Calculated properties

According to DFT (PBEsol), F at the Σ13(510)[001] symmetric tilt GB in bcc Mo (solute concentration per unit boundary area: 1.32 nm⁻²) (remark: the same calculation in r2SCAN missed its lab check) has a strongest-binding-site segregation energy, relative to the most stable site in bulk Mo (negative if bound) of -2.81 eV.